First-principles data

GGA-PBEsol gives Mg6 Pb2 S1 Se4 Te3 in Fmm2, no. 42 (-2% (001) biaxial strain) a mean electron mass of 0.36 electron masses.
r²SCAN gives Cu2 Se2 Te1 Ti1 in Imm2, no. 44 (-3% (001) biaxial strain) a mean electron mass of 1.11 electron masses.
GGA-PBEsol predicts that Al1 H6 Lu1 in R-3m, no. 166 (at 8 GPa) has a mean electron mass of 0.28 electron masses.
r²SCAN predicts that Pb4Al6O12Te in I-43m has a mean electron mass of 0.75 electron masses.
r²SCAN gives Al2 Ge1 O7 Sn1 in Cm, no. 8 a mean electron mass of 0.37 electron masses.
GGA-PBEsol gives BaSr2O3 in C2/c (remark: doubtful) a mean electron mass of 0.50 electron masses.
GGA-PBEsol predicts that R-Nb2O5 (biaxially strained by +2% in the (010) plane, cell otherwise fixed) has a mean electron mass of 0.66 electron masses. When Nb2O5 (α) is measured, the electron mass is 4 m_e (oxygen-deficient, n-type, Seebeck effect).
HSE06+D3 predicts that C8H6S2 in P21/c, no. 14 (uniaxial strain ε = -0.75% along [001]) has a mean electron mass of 2.60 electron masses.
rVV10 gives C2H8Cl2N4Se2Zn in P-1, no. 2 a mean electron mass of 1.06 electron masses.
GGA-PBEsol predicts that Al1 As2 In2 P1 in P3m1, no. 156 (at 6 GPa) has a mean electron mass of 0.07 electron masses.
GLLB-SC predicts that Cd5 S5 Se1 Sn1 in Cm, no. 8 has a mean electron mass of 0.40 electron masses.
DFT-LDA gives C7H7ClO4 in P-1 (at 1 GPa) (remark: doubtful) a mean electron mass of 6.52 electron masses.